First-principles data

According to r2SCAN ΔSCF on r2SCAN+rVV10 geometries, a C atom (bonded to 3 H and C) of intact adsorbed MeCHO on dehydrated amorphous SiO2 surface exposing strained silicon atoms and bearing 1.4 free OH groups per square nanometer (θ = 0.69 nm⁻²) (remark: not checked against measurements; one small patch, and a learned potential made the glass; the surface is metastable, as it has a lower form; at best metastable, as a reacted form is lower; less sure, as electrons probably drifted into a level that the hole pulls down) has a core-level C 1s binding-energy shift (relative to C bonded to 3 H and C in gaseous MeCHO) of 0.55 eV and a final-state (screening) part of the C 1s shift (relative to C bonded to 3 H and C in gaseous MeCHO) of -0.93 eV.